{"formula": "Ho2BeO3(CO3)", "sg": "R32", "xc": "r²SCAN", "calculated density [g/cm^3]": 6.10, "E_hull (compound itself excluded from the hull) [meV per atom]": 84}
{"formula": "calcium monohydride", "sg": "Fm-3m", "xc": "r²SCAN", "calculated density [g/cm^3]": 2.01, "E_hull (compound itself excluded from the hull) [meV per atom]": 310, "E_coh [eV atom⁻¹]": 2.40, "total density of states (TDOS) at EF [per eV per atom]": 0.65}
{"formula": "CdZn2TeO6", "sg": "R3", "xc": "r²SCAN", "calculated density [g/cm^3]": 6.87, "E_hull (compound itself excluded from the hull) [meV per atom]": 66, "E_coh [eV atom⁻¹]": 3.69}
{"formula": "NaMgBN₂", "sg": "I-4m2", "xc": "r²SCAN", "calculated density [g/cm^3]": 2.30, "E_hull (compound itself excluded from the hull) [meV per atom]": 161, "E_coh [eV atom⁻¹]": 4.50}
{"formula": "Sc6Ni7Al16", "sg": "Fm-3m", "xc": "r²SCAN", "calculated density [g/cm^3]": 4.24, "E_hull (compound itself excluded from the hull) [meV per atom]": 12, "E_coh [eV atom⁻¹]": 4.58, "total density of states (TDOS) at EF [per eV per atom]": 0.55}
{"formula": "zinc(II) chloride", "sg": "I-42d", "expt.": "density = 2.91 g/cm³ (α); ZnCl2 (phase not stated): cohesive energy = 789.14 kJ/mol, or 2.7263 eV per atom (standard enthalpy of atomisation at 298 K)", "xc": "r2SCAN+rVV10", "calculated density [g/cm^3]": 3.14, "E_hull (compound itself excluded from the hull) [meV per atom]": -737, "E_coh [eV atom⁻¹]": 2.86}
{"formula": "Ta₆GaSn", "sg": "Pm-3", "xc": "r²SCAN", "calculated density [g/cm^3]": 14.77, "E_hull (compound itself excluded from the hull) [meV per atom]": 84, "E_coh [eV atom⁻¹]": 6.82, "total density of states (TDOS) at EF [per eV per atom]": 1.47}
{"formula": "SbPSe₃", "sg": "P2₁/m", "xc": "r²SCAN", "calculated density [g/cm^3]": 4.79, "E_hull (compound itself excluded from the hull) [meV per atom]": 108, "E_coh [eV atom⁻¹]": 2.80, "total density of states (TDOS) at EF [per eV per atom]": 0.02}
{"formula": "LiPdH", "sg": "P4/mmm", "xc": "r²SCAN", "calculated density [g/cm^3]": 6.27, "E_coh [eV atom⁻¹]": 3.07, "total density of states (TDOS) at EF [per eV per atom]": 0.139}
{"formula": "NaMo₂P₄H", "sg": "P2₁/m", "xc": "r2SCAN+rVV10", "calculated density [g/cm^3]": 4.58, "E_hull (compound itself excluded from the hull) [meV per atom]": 88, "E_coh [eV atom⁻¹]": 4.15}
{"formula": "BaAg2GaAs", "sg": "I4mm", "xc": "DFT-LDA", "calculated density [g/cm^3]": 7.71, "total density of states (TDOS) at EF [per eV per atom]": 0.32}
{"formula": "bismuth tungsten oxide", "sg": "Aea2", "expt.": "Bi2WO6 (Pca21): density = 9.5 g/cm³", "xc": "r²SCAN", "calculated density [g/cm^3]": 9.23, "E_coh [eV atom⁻¹]": 5.13}
{"formula": "KZnInCl4", "sg": "Pnma", "xc": "r2SCAN+rVV10", "calculated density [g/cm^3]": 3.06, "E_hull (compound itself excluded from the hull) [meV per atom]": 1, "E_coh [eV atom⁻¹]": 3.08}
{"formula": "Na₅Sb₄", "sg": "I4/mmm", "xc": "r2SCAN+rVV10", "calculated density [g/cm^3]": 4.19, "E_hull (compound itself excluded from the hull) [meV per atom]": 108, "E_coh [eV atom⁻¹]": 2.23, "total density of states (TDOS) at EF [per eV per atom]": 0.30}
{"formula": "CsLaGeTe₄", "sg": "P2₁", "xc": "r²SCAN", "calculated density [g/cm^3]": 5.00, "E_hull (compound itself excluded from the hull) [meV per atom]": -14, "E_coh [eV atom⁻¹]": 3.59}
{"formula": "germanium monophosphide", "sg": "P6₃/mmc", "expt.": "GeP (tetragonal high-pressure phase (distorted NaCl), quenched, I4mm): density = 4.9 g/cm³ (X-ray density)", "xc": "r2SCAN+rVV10", "calculated density [g/cm^3]": 3.89, "E_hull (compound itself excluded from the hull) [meV per atom]": 9, "E_coh [eV atom⁻¹]": 3.82}
{"formula": "Li2Sr2MoN4", "sg": "P-1", "xc": "GGA-PBEsol", "calculated density [g/cm^3]": 3.58}
{"formula": "NiP2", "sg": "R-3", "expt.": "NiP2 (phase not stated): density = 4.7 g/cm³ (synthesised at 65 kbar)", "xc": "r²SCAN", "calculated density [g/cm^3]": 4.16, "E_hull (compound itself excluded from the hull) [meV per atom]": 280, "E_coh [eV atom⁻¹]": 3.96}
{"formula": "CaBiI", "sg": "P4/nmm", "xc": "optB86b-vdW", "calculated density [g/cm^3]": 6.47, "total density of states (TDOS) at EF [per eV per atom]": 0.19}
{"formula": "Hf₂BeSi", "sg": "P2₁/m", "xc": "r²SCAN", "calculated density [g/cm^3]": 10.10, "E_hull (compound itself excluded from the hull) [meV per atom]": -7, "E_coh [eV atom⁻¹]": 5.99, "total density of states (TDOS) at EF [per eV per atom]": 0.48}
{"formula": "La₂NiZnI", "sg": "P-6m2", "xc": "r2SCAN+rVV10", "calculated density [g/cm^3]": 6.42, "E_hull (compound itself excluded from the hull) [meV per atom]": -10, "E_coh [eV atom⁻¹]": 4.09, "total density of states (TDOS) at EF [per eV per atom]": 0.56}
{"formula": "Na2SnI4", "sg": "C2/m", "xc": "r²SCAN", "calculated density [g/cm^3]": 4.11, "E_hull (compound itself excluded from the hull) [meV per atom]": 10, "E_coh [eV atom⁻¹]": 2.56}
{"formula": "CsSn₅", "sg": "P6/mmm", "xc": "GGA-PBEsol", "calculated density [g/cm^3]": 6.20, "total density of states (TDOS) at EF [per eV per atom]": 0.48}
{"formula": "Tl₂Bi₂MgTe₅", "sg": "P3m1", "xc": "r²SCAN", "calculated density [g/cm^3]": 6.94, "E_hull (compound itself excluded from the hull) [meV per atom]": 18, "E_coh [eV atom⁻¹]": 2.66}
{"formula": "ScGa₃O₆", "sg": "Pna2₁", "xc": "r²SCAN", "calculated density [g/cm^3]": 5.40, "E_coh [eV atom⁻¹]": 5.44}
{"formula": "pyrochlore Hg₂Ta₂O₇", "xc": "r2SCAN+rVV10", "calculated density [g/cm^3]": 10.19, "E_hull (compound itself excluded from the hull) [meV per atom]": -26, "E_coh [eV atom⁻¹]": 5.67}
{"formula": "cubic antiperovskite lithium oxide bromide", "xc": "r2SCAN+rVV10", "calculated density [g/cm^3]": 3.18, "E_hull (compound itself excluded from the hull) [meV per atom]": 34, "E_coh [eV atom⁻¹]": 3.70}
{"formula": "ZnSnPo₂", "sg": "P3m1", "xc": "r2SCAN+rVV10", "calculated density [g/cm^3]": 7.44, "E_hull (compound itself excluded from the hull) [meV per atom]": 58, "E_coh [eV atom⁻¹]": 2.66}
{"formula": "Li2AuBi", "sg": "Cmcm", "xc": "r²SCAN", "calculated density [g/cm^3]": 8.23, "E_hull (compound itself excluded from the hull) [meV per atom]": 33, "E_coh [eV atom⁻¹]": 2.68, "total density of states (TDOS) at EF [per eV per atom]": 0.04}
{"formula": "Rb2LiFeF6", "sg": "Fm-3m", "xc": "r2SCAN+U", "calculated density [g/cm^3]": 4.19, "E_hull (compound itself excluded from the hull) [meV per atom]": -8}
{"formula": "LaPSeS₃", "sg": "P2₁/c", "xc": "r2SCAN+rVV10", "calculated density [g/cm^3]": 3.79, "E_coh [eV atom⁻¹]": 4.53}
{"formula": "Mo₃BeC₄", "sg": "R-3m", "xc": "r²SCAN", "calculated density [g/cm^3]": 7.45, "E_hull (compound itself excluded from the hull) [meV per atom]": 137, "E_coh [eV atom⁻¹]": 6.42, "total density of states (TDOS) at EF [per eV per atom]": 0.37}